DFT results

Q: What does GGA-PBEsol give for wurtzite-structure GaN with 25% of its cation sites occupied by Sb (cell relaxed to zero stress, single Ga36Sb12N48 SQS, all units switched together via the layered hexagonal phase) (remark: not checked against measurements; an electronic state is unsure)?
A: The switching barrier is 398.5 meV per formula unit and the energy of the reversed state relative to the start, with the dopants left in place is 37.7 meV per formula unit.

Task: estimate the GGA-PBEsol result for wurtzite-structure Al0.75Sc0.25N with 4.17% of its cation sites occupied by La (no applied stress, one quasirandom Al34Sc12La2N48 supercell, lowest-energy route found for polarity inversion of 48 f.u., path unconstrained) (remark: not checked against measurements).
Answer: switching barrier 68.2 meV per formula unit

Q: What does GGA-PBEsol give for HfO2 (polar orthorhombic, No. 29) doped with La and Nb on 3.12% and 3.12% of the cation sites respectively (no applied stress, one quasirandom Hf30LaNbO64 supercell, lowest-energy route found for polarity inversion of 32 f.u., path unconstrained) (remark: not checked against measurements)?
A: The switching barrier is 57.5 meV per formula unit.

Task: estimate the r2SCAN+rVV10 result for HfO2 (polar orthorhombic, No. 29) doped with Al and Nb on 6.25% and 6.25% of the cation sites respectively (no applied stress, one quasirandom Hf28Al2Nb2O64 supercell, lowest-energy route found for polarity inversion of 32 f.u., path unconstrained) (remark: not checked against measurements).
Answer: switching barrier 37.5 meV per formula unit

Q: What does r²SCAN give for Ti-substituted Pca2₁ ZrO2, 6.25% of cation sites (zero pressure, single Zr30Ti2O64 SQS realization, uniform (no nucleation or domain walls) switching through the tetragonal phase) (remark: not checked against measurements)?
A: The switching barrier is 36.2 meV per formula unit, the energy of the reversed state relative to the start, with the dopants left in place is 2.9 meV per formula unit and the spontaneous polarization (half the charge switched along c) is 49.4 μC/cm².

Q: What does HSE06 on r2SCAN+rVV10 geometries give for the polar o-phase of ZrO2 (space group Pca2_1) doped with Nb at 12.5% of cation sites and charge-balanced by vacancies on 3.12% of cation sites (zero pressure, single Zr27Nb4O64 SQS realization, uniform (no nucleation or domain walls) switching through the tetragonal phase) (remark: not checked against measurements; the tetragonal structure is distorted)?
A: The switching barrier is 37.0 meV per formula unit.

Q: What does HSE06 on r2SCAN+rVV10 geometries give for Hf0.5Zr0.5O2:Yb (Pca2₁, 12.5% cation-site substitution, 3.12% of O sites vacant for charge balance) (no applied stress, one quasirandom Hf14Zr14Yb4O62 supercell, lowest-energy route found for polarity inversion of 32 f.u., path unconstrained) (remark: not checked against measurements)?
A: The switching barrier is 35.8 meV per formula unit.

Q: What does HSE06 on r2SCAN+rVV10 geometries give for wurtzite Al0.67Sc0.33N with Be on 6.25% of the cation sites and compensating vacancies on 2.08% of the N sites (stress-free, one quasi-random Al29Sc16Be3N47 cell, lowest unconstrained path found for polarization reversal in 48 formula units) (remark: not checked against measurements)?
A: The switching barrier is 50.8 meV per formula unit.

Task: estimate the r²SCAN result for polar orthorhombic (Pca21) Hf0.5Zr0.5O2 with Sc on 12.5% of the cation sites and Nb on 12.5% of the cation sites (stress-free, one quasi-random Hf12Zr12Sc4Nb4O64 cell, uniform polarization reversal through the tetragonal structure) (remark: not checked against measurements).
Answer: switching barrier 52.0 meV per formula unit, energy of the reversed state relative to the start, with the dopants left in place -1.4 meV per formula unit and spontaneous polarization (half the charge switched along c) 52.5 μC/cm²

Task: estimate the HSE06 on r2SCAN+rVV10 geometries result for Hf0.5Zr0.5O2:Mg (Pca2₁, 3.12% cation-site substitution, 1.56% of O sites vacant for charge balance) (ε = +2% (biaxial), (001) film, Zr16Hf15MgO63 SQS supercell, uniform P reversal, spacer and polar layers trading places) (remark: not checked against measurements; the path passes a structure below both polar states; may be too low, as this method's own top may lie elsewhere).
Answer: switching barrier 10.5 meV per formula unit

Task: estimate the DFT-LDA result for wurtzite Al0.75Sc0.25N with O on 12.5% of the anion sites and compensating vacancies on 4.17% of the cation sites (stress-free, one quasi-random Al34Sc12N42O6 cell, uniform polarization reversal through the layered hexagonal structure) (remark: not checked against measurements).
Answer: switching barrier 83.9 meV per formula unit and energy of the reversed state relative to the start, with the dopants left in place 22.1 meV per formula unit

Q: What does DFT-LDA give for ZrO2 (polar orthorhombic, No. 29) doped with Y and Nb on 6.25% and 6.25% of the cation sites respectively (no applied stress, one quasirandom Zr28Y2Nb2O64 supercell, lowest-energy route found for polarity inversion of 32 f.u., path unconstrained) (remark: not checked against measurements; its saddle is one of uniform reversal)?
A: The switching barrier is 26.2 meV per formula unit.

Task: estimate the GGA-PBEsol result for (Zn, Mo)-codoped w-GaN with Zn on 6.25% and Mo on 2.08% of cation sites (cell relaxed to zero stress, single Ga44Zn3MoN48 SQS, all units switched together via the layered hexagonal phase) (remark: not checked against measurements).
Answer: switching barrier 407.4 meV per formula unit, energy of the reversed state relative to the start, with the dopants left in place -3.4 meV per formula unit and spontaneous polarization (half the charge switched along c) 133.0 μC/cm²

Task: estimate the r²SCAN result for Zr-doped polar orthorhombic (Pca2_1) HfO2 with Zr on 75% of cation sites, the dopants filling adjacent cation planes normal to the polar phase's c axis in turn (zero stress, Zr24Hf8O64 supercell, homogeneous polarization switching via the tetragonal phase) (remark: not checked against measurements).
Answer: switching barrier 50.2 meV per formula unit, energy of the reversed state relative to the start, with the dopants left in place 0.0 meV per formula unit and spontaneous polarization (half the charge switched along c) 51.8 μC/cm²

Task: estimate the HSE06 on r2SCAN+rVV10 geometries result for ZrO2 (polar orthorhombic, No. 29) doped with Gd and Nb on 6.25% and 6.25% of the cation sites respectively (at zero stress, one Zr28Gd2Nb2O64 SQS realization, spatially uniform switching, roles of polar and spacer layers exchanged) (remark: not checked against measurements).
Answer: switching barrier 28.7 meV per formula unit

Task: estimate the r2SCAN+rVV10 result for Si-substituted Pca2₁ Hf0.5Zr0.5O2, 6.25% of cation sites (ε = 0% (biaxial), (111) film, Hf15Zr15Si2O64 SQS supercell, uniform P reversal, spacer and polar layers trading places) (remark: not checked against measurements; another path to the same state is lower).
Answer: switching barrier 44.0 meV per formula unit

Task: estimate the GGA-PBEsol result for Ti-substituted Pca2₁ Hf0.5Zr0.5O2, 6.25% of cation sites (ε = -1% (biaxial), (001) film, Hf15Zr15Ti2O64 SQS supercell, uniform P reversal, oxygen moving across the cation planes via a Pbcm structure) (remark: not checked against measurements).
Answer: switching barrier 133.6 meV per formula unit, energy of the reversed state relative to the start, with the dopants left in place 0.2 meV per formula unit and spontaneous polarization (half the charge switched along c) 66.4 μC/cm²

Q: What does DFT-LDA give for ZrO2:Mg (Pca2₁, 3.12% cation-site substitution, 1.56% of O sites vacant for charge balance) (ε = -2% (biaxial), (001) film, Zr31MgO63 SQS supercell, uniform P reversal, spacer and polar layers trading places) (remark: not checked against measurements)?
A: The switching barrier is 42.1 meV per formula unit, the energy of the reversed state relative to the start, with the dopants left in place is 26.8 meV per formula unit and the spontaneous polarization (half the charge switched along c) is 56.7 μC/cm².

Q: What does GGA-PBEsol give for Ce-substituted Pca2₁ ZrO2, 6.25% of cation sites (ε = +2% (biaxial), (111) film, Zr30Ce2O64 SQS supercell, uniform P reversal, oxygen moving across the cation planes via a Pbcm structure) (remark: not checked against measurements)?
A: The switching barrier is 149.0 meV per formula unit, the energy of the reversed state relative to the start, with the dopants left in place is -5.5 meV per formula unit and the spontaneous polarization (half the charge switched along c) is 72.3 μC/cm².

Q: What does DFT-LDA give for wurtzite-structure Al0.75Sc0.25N with 8.33% of its cation sites occupied by B ((0001) layer under equibiaxial strain of -2%, one Al32Sc12B4N48 special quasi-random cell, domain-wall-free polarity inversion through the h-BN-like layered structure) (remark: not checked against measurements)?
A: The switching barrier is 261.7 meV per formula unit and the energy of the reversed state relative to the start, with the dopants left in place is -16.3 meV per formula unit.

Task: estimate the r²SCAN result for wurtzite-structure Al0.67Sc0.33N with 8.33% of its cation sites occupied by B ((0001) film under -2% biaxial strain, one quasirandom Al28Sc16B4N48 supercell, lowest of the unconstrained polarization-reversal paths found, 48 f.u. reversed) (remark: not checked against measurements).
Answer: switching barrier 47.7 meV per formula unit

Task: estimate the r²SCAN result for Al,Ce-codoped polar orthorhombic (Pca2_1) Hf0.5Zr0.5O2 with Al on 6.25% and Ce on 3.12% of the cation sites and compensating vacancies on 1.56% of the O sites (fully relaxed, one Zr15Hf14Al2CeO63 SQS, uniform shift-across (SA) switching path through Pbcm, O passing through the cation planes) (remark: not checked against measurements).
Answer: switching barrier 161.9 meV per formula unit, energy of the reversed state relative to the start, with the dopants left in place 24.4 meV per formula unit and spontaneous polarization (half the charge switched along c) 76.0 μC/cm²

Q: What does DFT-LDA give for ZrO2:Y (Pca2₁, 6.25% cation-site substitution, 1.56% of O sites vacant for charge balance) (ε = +3% (biaxial), (001) film, Zr30Y2O63 SQS supercell, uniform P reversal, oxygen moving across the cation planes via a Pbcm structure) (remark: not checked against measurements)?
A: The switching barrier is 128.9 meV per formula unit, the energy of the reversed state relative to the start, with the dopants left in place is 3.1 meV per formula unit and the spontaneous polarization (half the charge switched along c) is 68.6 μC/cm².

Q: What does GGA-PBEsol give for polar orthorhombic (Pca21) ZrO2 with Ga on 6.25% of the cation sites and compensating vacancies on 1.56% of the O sites (stress-free, one quasi-random Zr30Ga2O63 cell, lowest unconstrained path found for polarization reversal in 32 formula units) (remark: not checked against measurements)?
A: The switching barrier is 24.3 meV per formula unit.